Calculated properties

tetragonal AgPN2 (I-42d) was studied in r2SCAN meta-GGA (remark: signs depend on the cell's orientation), where its second-harmonic generation coefficient d14 equals 7.21 pm/V.
orthorhombic Y3NbO7 (C2221) was studied in r2SCAN meta-GGA (remark: signs depend on the cell's orientation), where its second-harmonic generation coefficient d14 equals -0.05 pm/V.
Within r2SCAN meta-GGA, monoclinic CuAl5Te8 (C2) (remark: signs depend on the cell's orientation) is found to have a second-harmonic generation coefficient d16 of -38.5 pm/V, a second-harmonic generation coefficient d23 of 35.7 pm/V, a second-harmonic generation coefficient d22 of -8.20 pm/V and a second-harmonic generation coefficient d14 of 0.77 pm/V.
low kalsilite (KAlSiO4) was studied in r2SCAN meta-GGA (remark: signs depend on the cell's orientation), where its second-harmonic generation coefficient d33 equals 0.34 pm/V and its second-harmonic generation coefficient d31 equals -0.21 pm/V.
Within r2SCAN meta-GGA, cubic HfOSe (P213) (remark: signs depend on the cell's orientation) is found to have a second-harmonic generation coefficient d14 of 26.3 pm/V.
trigonal BaSbAsO6 (P312) was studied in r2SCAN meta-GGA (remark: signs depend on the cell's orientation), where its second-harmonic generation coefficient d22 equals 1.18 pm/V.
wurtzite-derived MgGeN2 was studied in r2SCAN meta-GGA (remark: signs depend on the cell's orientation), where its second-harmonic generation coefficient d31 equals -2.03 pm/V, its second-harmonic generation coefficient d33 equals 1.78 pm/V and its second-harmonic generation coefficient d32 equals -1.70 pm/V.
tetragonal Cu4TiTe4 (I-42m) was studied in r2SCAN meta-GGA (remark: signs depend on the cell's orientation), where its second-harmonic generation coefficient d14 equals -148 pm/V.